crystal, system, theory, quadrupole coupling eQVzz/h of ²⁷Al [MHz], net spin on the atom (in its Voronoi cell) [electrons]
sapphire (Al2O3), "Ta interstitial, charge 0, spin 1/2, about C1 symmetry, nucleus: Al with 5 O at 1.79 to 2.05 Å, 2.31 Å from the atom with the most spin", DD-PBE0 on HSE06 geometries, -14.4, 0.008
AlN, "vacancy-S pair (V_N–S_N), charge -1, spin 1/2, about C1 symmetry, nucleus: Al with 2 N at 1.97 to 2.00 Å, 1 S at 2.33 Å and 1 Al at 2.45 Å, 2.81 Å from the atom with the most spin", r2SCAN on HSE06 geometries, -8.84, 0.185